Relaxed structures from a DFT study of B at the coincidence interface of Ru(0001) with two sheets of graphene

They can include metastable forms and reference structures, such as a clean host or a free molecule. Learned potentials proposed many of the starting structures, and made any amorphous part.

A periodic cell (BC64Ru90), relaxed in r2SCAN+rVV10 with the first 45 atoms held:
155
Lattice="9.4387 2.3355 0 -6.7419 7.0064 0 -5.3935 1.557 21.6788" pbc="T T T"
C 0.652 2.34 15.32
C -6.762 7.011 15.32
C -4.403 7.597 15.32
C -5.752 7.985 15.275
C -1.706 1.754 15.358
C -3.054 2.145 15.386
C -0.696 2.728 15.373
C 3.01 2.925 15.358
C 1.661 3.314 15.373
C -3.391 3.509 15.397
C 5.372 3.507 15.397
C -4.739 3.899 15.386
C 4.023 3.898 15.386
C -5.076 5.262 15.358
C 3.686 5.261 15.397
C -6.424 5.65 15.373
C -4.065 6.236 15.373
C -8.11 7.398 15.373
C -3.393 8.57 15.373
C -1.033 4.089 15.487
C -2.381 4.481 15.474
C 1.326 4.673 15.488
C 2.339 5.649 15.474
C -2.72 5.847 15.488
C 2.005 7.013 15.487
C -2.046 8.182 15.487
C 0.319 8.764 15.488
C -1.033 9.153 15.474
C -0.021 5.062 15.56
C -0.358 6.428 15.624
C -1.71 6.819 15.56
C 0.657 7.403 15.56
Ru -3.054 1.765 18.671
Ru -7.096 4.091 18.667
Ru -4.411 4.089 18.671
Ru -1.71 4.089 18.667
Ru 1.001 4.087 18.668
Ru 3.694 4.088 18.671
Ru -8.449 6.44 18.668
Ru -5.756 6.429 18.675
Ru -3.065 6.421 18.668
Ru -0.358 6.428 18.653
Ru -7.097 8.766 18.675
Ru -4.402 8.759 18.675
Ru -1.707 8.768 18.667
Ru -0.353 0.2 1.163
Ru -1.704 2.535 1.175
Ru 0.994 2.534 1.165
Ru 3.692 2.537 1.168
Ru 6.385 2.537 1.161
Ru -3.051 4.869 1.163
Ru -0.356 4.872 1.163
Ru 2.345 4.871 1.162
Ru 5.04 4.87 1.157
Ru -4.399 7.206 1.167
Ru -1.703 7.208 1.167
Ru 0.994 7.205 1.166
Ru 3.693 7.205 1.168
Ru 0.998 0.975 3.302
Ru -3.05 3.312 3.299
Ru -0.353 3.315 3.296
Ru 2.348 3.316 3.293
Ru 5.041 3.317 3.303
Ru 7.737 3.311 3.295
Ru -4.395 5.646 3.297
Ru -1.705 5.648 3.3
Ru 3.694 5.647 3.302
Ru 1.001 5.652 3.296
Ru -3.049 7.987 3.303
Ru -0.354 7.981 3.295
Ru 2.349 7.981 3.295
Ru -1.706 2.534 5.43
Ru 1.011 2.525 5.411
Ru 3.693 2.543 5.441
Ru 6.374 2.531 5.414
Ru -3.045 4.868 5.438
Ru -0.357 4.895 5.407
Ru 2.349 4.867 5.438
Ru 5.045 4.864 5.439
Ru -7.08 7.199 5.413
Ru -4.399 7.199 5.434
Ru -1.701 7.204 5.435
Ru 1.002 7.207 5.431
Ru 3.698 7.2 5.447
Ru -1.702 0.964 7.517
Ru -0.341 3.321 7.484
Ru -3.01 3.298 7.577
Ru 2.327 3.302 7.564
Ru 5.039 3.304 7.574
Ru -4.396 5.64 7.57
Ru 0.998 5.635 7.572
Ru -1.709 5.655 7.588
Ru 3.702 5.657 7.577
Ru -5.745 7.979 7.55
Ru -3.047 7.991 7.563
Ru -0.346 7.985 7.58
Ru 2.337 7.976 7.563
B -1.46 2.432 9.062
Ru 0.854 2.526 9.617
Ru -0.394 4.833 9.583
Ru 2.369 4.84 9.614
Ru -3.045 4.858 9.642
Ru 5.069 4.861 9.602
Ru 0.98 7.142 9.59
Ru -7.131 7.218 9.594
Ru -4.395 7.21 9.598
Ru -1.672 7.25 9.599
Ru -0.326 9.574 9.621
Ru 3.69 2.532 9.665
Ru -5.77 4.88 9.663
C -4.478 2.534 11.838
C 2.93 2.923 11.812
C -5.162 5.252 11.84
C -5.51 6.62 11.818
C -4.474 7.577 11.845
C -4.835 8.957 11.811
C 0.556 2.358 11.931
C 5.299 3.496 11.93
C -6.198 4.297 11.922
C 2.566 4.307 11.911
C 3.589 5.263 11.867
C -6.881 7.011 11.897
C -2.461 9.514 11.912
C -3.45 3.508 12.009
C -3.782 4.871 11.972
C -7.202 8.381 12.034
C -9.544 7.781 12.084
C -1.789 1.761 12.179
C -2.121 3.114 12.227
C 0.23 3.717 12.212
C 1.236 4.688 12.237
C -7.88 6.034 12.185
C 1.893 7.014 12.198
C -3.135 7.191 12.172
C -2.129 8.156 12.212
C -1.115 4.091 12.349
C -2.795 5.837 12.281
C 0.219 8.751 12.281
C 0.903 6.04 12.422
C -0.79 7.782 12.426
C -1.456 5.451 12.48
C -0.446 6.425 12.551
Ru -4.401 2.535 20.717
Ru -1.705 2.539 20.713
Ru -5.754 4.868 20.713
Ru -3.053 4.869 20.71
Ru -0.357 4.872 20.706
Ru 2.341 4.873 20.711
Ru -9.797 7.206 20.711
Ru -7.101 7.207 20.713
Ru -4.399 7.204 20.713
Ru -1.704 7.205 20.707
Ru 0.992 7.204 20.705
Ru -5.748 9.542 20.712
Ru -3.05 9.539 20.713

A periodic cell (BC64Ru91), relaxed in r2SCAN+rVV10 with the first 45 atoms held:
156
Lattice="9.4387 2.3355 0 -6.7419 7.0064 0 -5.3935 1.557 21.6788" pbc="T T T"
C 0.652 2.34 15.32
C -6.762 7.011 15.32
C -4.403 7.597 15.32
C -5.752 7.985 15.275
C -1.706 1.754 15.358
C -3.054 2.145 15.386
C -0.696 2.728 15.373
C 3.01 2.925 15.358
C 1.661 3.314 15.373
C -3.391 3.509 15.397
C 5.372 3.507 15.397
C -4.739 3.899 15.386
C 4.023 3.898 15.386
C -5.076 5.262 15.358
C 3.686 5.261 15.397
C -6.424 5.65 15.373
C -4.065 6.236 15.373
C -8.11 7.398 15.373
C -3.393 8.57 15.373
C -1.033 4.089 15.487
C -2.381 4.481 15.474
C 1.326 4.673 15.488
C 2.339 5.649 15.474
C -2.72 5.847 15.488
C 2.005 7.013 15.487
C -2.046 8.182 15.487
C 0.319 8.764 15.488
C -1.033 9.153 15.474
C -0.021 5.062 15.56
C -0.358 6.428 15.624
C -1.71 6.819 15.56
C 0.657 7.403 15.56
Ru -3.054 1.765 18.671
Ru -7.096 4.091 18.667
Ru -4.411 4.089 18.671
Ru -1.71 4.089 18.667
Ru 1.001 4.087 18.668
Ru 3.694 4.088 18.671
Ru -8.449 6.44 18.668
Ru -5.756 6.429 18.675
Ru -3.065 6.421 18.668
Ru -0.358 6.428 18.653
Ru -7.097 8.766 18.675
Ru -4.402 8.759 18.675
Ru -1.707 8.768 18.667
Ru -0.356 0.203 1.159
Ru -1.706 2.54 1.157
Ru 0.995 2.541 1.16
Ru 3.692 2.542 1.16
Ru 6.385 2.541 1.159
Ru -3.051 4.874 1.158
Ru -0.355 4.876 1.17
Ru 2.342 4.875 1.159
Ru 5.037 4.875 1.152
Ru -4.4 7.212 1.158
Ru -1.701 7.212 1.159
Ru 0.993 7.21 1.16
Ru 3.692 7.209 1.159
Ru 0.997 0.981 3.287
Ru -3.054 3.319 3.286
Ru -0.352 3.318 3.289
Ru 2.345 3.324 3.286
Ru 5.039 3.321 3.294
Ru 7.736 3.313 3.285
Ru -4.4 5.655 3.284
Ru -1.702 5.655 3.287
Ru 0.996 5.656 3.291
Ru 3.694 5.655 3.289
Ru -3.054 7.995 3.288
Ru -0.354 7.991 3.292
Ru 2.347 7.992 3.287
Ru -1.726 2.533 5.396
Ru 1.028 2.535 5.403
Ru 3.687 2.547 5.433
Ru 6.392 2.542 5.428
Ru -3.065 4.861 5.411
Ru -0.35 4.877 5.417
Ru 2.36 4.863 5.42
Ru 5.043 4.883 5.428
Ru -7.093 7.216 5.424
Ru -4.394 7.208 5.418
Ru -1.698 7.234 5.407
Ru 0.992 7.233 5.411
Ru 3.695 7.209 5.423
Ru -0.352 3.269 7.471
Ru -1.72 5.67 7.496
Ru 1.019 5.664 7.508
Ru -5.747 7.997 7.541
Ru 2.359 7.983 7.549
Ru -1.695 0.983 7.556
Ru -3.038 3.323 7.567
Ru 2.341 3.328 7.575
Ru 5.038 3.316 7.555
Ru -4.389 5.659 7.559
Ru 3.691 5.667 7.571
Ru -3.048 8 7.557
Ru -0.351 7.999 7.563
B -0.365 4.771 8.842
Ru -1.691 2.554 9.622
Ru -2.989 4.884 9.607
Ru 5.018 4.887 9.586
Ru -7.106 7.153 9.602
Ru -1.663 7.204 9.589
Ru 0.972 7.206 9.579
Ru -4.406 7.262 9.592
Ru -0.318 9.608 9.618
Ru 3.748 2.504 9.664
Ru 0.952 2.575 9.651
Ru -5.658 4.884 9.65
Ru 2.332 4.875 9.659
Ru -0.291 5.076 10.774
C 2.892 2.865 11.847
C 5.252 3.435 11.849
C 4.915 4.82 11.837
C -5.543 6.55 11.821
C -6.917 6.938 11.849
C -4.504 7.512 11.827
C -4.869 8.897 11.835
C -5.204 5.185 11.924
C 3.543 5.206 11.946
C -7.232 8.318 11.895
C -2.505 9.45 11.904
C -0.148 10.036 11.92
C -1.834 1.71 11.965
C 0.533 2.294 11.956
C 2.533 4.245 11.979
C -3.514 3.448 12.132
C -6.237 4.233 12.056
C -3.843 4.804 12.149
C -2.177 3.046 12.238
C -7.917 5.974 12.208
C -3.175 7.132 12.213
C -2.169 8.1 12.244
C 1.872 6.964 12.32
C 0.18 8.693 12.271
C 0.195 3.626 12.362
C 1.209 4.616 12.364
C -2.863 5.781 12.398
C -1.169 4.007 12.505
C 0.872 5.989 12.538
C -0.832 7.749 12.497
C -1.517 5.39 12.614
C -0.493 6.384 12.658
Ru -4.402 2.536 20.714
Ru -1.707 2.54 20.712
Ru -5.752 4.873 20.712
Ru -3.053 4.871 20.706
Ru -0.357 4.874 20.702
Ru 2.342 4.872 20.709
Ru -9.796 7.209 20.71
Ru -7.099 7.207 20.709
Ru -4.403 7.204 20.709
Ru -1.704 7.207 20.704
Ru 0.989 7.207 20.704
Ru -5.749 9.546 20.709
Ru -3.05 9.543 20.711
